Computed values

compound	space group	method	hole effective mass at 3° from [10−1] [mₑ]
Cl6 Pu1 Ti1	C2/m, No. 12	r2SCAN+U+rVV10	25